DFT results

compound; theory; remark; result
LaGaO3(120) (orthorhombic perovskite type)/Au(001) interface; r2SCAN+rVV10; this method failed a lab check: a work of adhesion's change between two substrates; "separation work 0.93 J m-2; work of adhesion (capped at twice the metal surface energy) 0.93 J m-2; contact angle θ 110 deg"
YCuS2(001) [Pnma] on top of InSe(0001) [R3m]; r2SCAN+rVV10; -; "ideal work of separation (W_sep) 0.28 J m-2; shortest interatomic distance across the interface 2.45 Å; interfacial dipole energy 0.34 eV"
V2B3(010) [Cmcm] on top of Cu3Sn(001) [Pmmn]; r2SCAN+rVV10; -; "ideal work of separation (W_sep) 3.29 J m-2; shortest interatomic distance across the interface 2.20 Å; work function difference (V2B3 minus Cu3Sn) -0.41 eV"
B-terminated AlB2(0001) (aluminium diboride type)/Ga(010) interface; r2SCAN+rVV10; -; "separation work 2.08 J m-2; work of adhesion (capped at twice the metal surface energy) 2.08 J m-2; film–substrate separation 1.98 Å"